Calculated properties

InGa3Al4As8 [#5] (pressurized to 4.5 GPa) was studied in r²SCAN, where its mh* (harmonic average over directions) equals 0.218 m_0.
Within r²SCAN, Sr3Pb2O7 [I4/mmm] (remark: doubtful: two programs disagree under PBEsol) is found to have a mh* (harmonic average over directions) of 0.932 m_0.
Within SCAN+rVV10, Ga2AlSb2P [#44] is found to have a mh* (harmonic average over directions) of 0.138 m_0.
Within r²SCAN, Sr10N4SeS3 [#1] (under biaxial strain of -1% in the (010) plane) is found to have a mh* (harmonic average over directions) of 2.008 m_0, an elastic strain energy of 1.729 meV atom⁻¹ and an average in-plane normal stress (+ tensile, − compressive) of -1.097 GPa.
Y2Ge2O7 [#15] was studied in mBJ, where its mh* (harmonic average over directions) equals 3.140 m_0.
Within EV93, CaK2I4 [#12] is found to have a mh* (harmonic average over directions) of 1.068 m_0.
Within rev-vdW-DF2, InGeS3 [#12] (remark: doubtful) is found to have a mh* (harmonic average over directions) of 0.684 m_0.
Cs2PbF2Br4 [#12] was studied in r²SCAN (remark: doubtful), where its mh* (harmonic average over directions) equals 1.246 m_0.
Rb2TeAt6 [#87] was studied in r²SCAN (remark: doubtful), where its mh* (harmonic average over directions) equals 0.639 m_0.
C18H14O2Se2 [#2] (at the lattice parameters of C18H14O2S2) was studied in HSE06+D3 (remark: doubtful), where its mh* (harmonic average over directions) equals 1.775 m_0.
Within PBEsol+D3(BJ)+SOC, SiS2 [#140] (at the lattice parameters of SiSe2) is found to have a mh* (harmonic average over directions) of 2.332 m_0.
Within LMBJ, Cd3HgS2Te2 [Pm] is found to have a mh* (harmonic average over directions) of 0.290 m_0.
Within optB88-vdW, LaAuO2 [#58] (under biaxial strain of +1% in the (010) plane) (remark: doubtful) is found to have a mh* (harmonic average over directions) of 1.046 m_0.
Nb2Co2SiGe [P-4m2] (-1.2% uniaxial strain along [001]) was studied in r²SCAN, where its mh* (harmonic average over directions) equals 0.574 m_0, its elastic strain energy equals 2.009 meV atom⁻¹ and its uniaxial stress (+ tensile, − compressive) equals -3.591 GPa.
Li2BaAsP [#107] was studied in r²SCAN, where its mh* (harmonic average over directions) equals 0.461 m_0.
Within r²SCAN, Nb9AsO25 [#85] is found to have a mh* (harmonic average over directions) of 3.662 m_0.